Calculated properties

Task: estimate the WC result for AgCd5 (space group #123).
Answer: theoretical band-gap energy 0.00 eV

Task: estimate the mBJ result for MgAlInS2Te2 (space group C2).
Answer: theoretical band-gap energy 2.24 eV

Q: What does rVV10 give for Bi2GaSbTe6 (space group #6) (Pm configuration, 30% heteroatomic pairs) (remark: doubtful: the cells may differ in a second way, such as a distortion that only some of them made, so their differences needn't come from the stated change)?
A: The theoretical band-gap energy is 0.00 eV.

Task: estimate the LDA+U result for KPuCO5 (space group #194).
Answer: theoretical band-gap energy 3.54 eV

Task: estimate the GW (G0W0@r2SCAN) result for La2CdPtO6 (space group #148) (uniaxially strained by -1.2% along [1-100]).
Answer: theoretical band-gap energy 3.44 eV

Q: What does LAK give for Hf3In (space group #194)?
A: The theoretical band-gap energy is 0.00 eV.

Q: What does GW (G0W0@PBEsol) give for rock-salt ScSe (space group Fm-3m) (-3% biaxial strain in the (111) plane)?
A: The theoretical band-gap energy is 0.00 eV.

Task: estimate the PBEsol+SOC result for Fe3Al3Si (space group #166).
Answer: theoretical band-gap energy 0.00 eV

Task: estimate the DD-r2SCANH result for Na3InCl6 (space group #146).
Answer: theoretical band-gap energy 7.24 eV

Task: estimate the HSE result for Cd3Pb3Se2Te4 (space group Cm).
Answer: theoretical band-gap energy 1.57 eV

Task: estimate the HISS result for ZrTi2Nb6 (space group #12).
Answer: theoretical band-gap energy 0.00 eV

Q: What does DD-r2SCANH give for C5H4N2O2 (space group #11) (under an applied pressure of 1 GPa)?
A: The theoretical band-gap energy is 6.07 eV.

Task: estimate the B3LYP result for Pb4Cu4TeSSe4 (space group #2) (remark: doubtful).
Answer: theoretical band-gap energy 0.89 eV

Q: What does B3PW91 give for CsBe4As3 (space group #123) (under uniaxial strain of +3% in the [001] direction, other dimensions fixed)?
A: The theoretical band-gap energy is 1.54 eV.

Task: estimate the SCAN+rVV10 result for SrPd2Si2 (space group #129).
Answer: theoretical band-gap energy 0.00 eV

Q: What does mBEEF give for GeSc2Se2Te2 (space group #166)?
A: The theoretical band-gap energy is 0.00 eV.

Q: What does mBEEF give for CaCoGe (space group P4/nmm) (remark: doubtful: it relaxed to a cell whose proportions differ from the given one's by over 8%)?
A: The theoretical band-gap energy is 0.00 eV.

Task: estimate the PBEsol+DMFT result for ScMnGe (space group #62) (remark: not the ground state).
Answer: theoretical band-gap energy 0.00 eV

Task: estimate the HSE result for Cd4HgZnTe6 (space group #156) (remark: doubtful: differences from other cells or methods may come from unequal k-meshes, smearings or other settings).
Answer: theoretical band-gap energy 1.22 eV

Q: What does GGA-PBEsol give for Hg8Se3Te5 (space group #156)?
A: The theoretical band-gap energy is 0.00 eV.

Q: What does AM05 give for Al2Si2O7 (space group #11)?
A: The theoretical band-gap energy is 4.50 eV.

Q: What does LAK give for MgCdZn2S4 (space group #160) ((0001)-plane biaxial strain: -1.5%)?
A: The theoretical band-gap energy is 2.58 eV.

Task: estimate the HISS result for PtNi3Al4 (space group #229).
Answer: theoretical band-gap energy 0.00 eV

Q: What does r²SCAN give for Ba2TlSbO6 (space group #123) (P4/mmm configuration, 33% heteroatomic pairs) (remark: doubtful)?
A: The theoretical band-gap energy is 0.00 eV.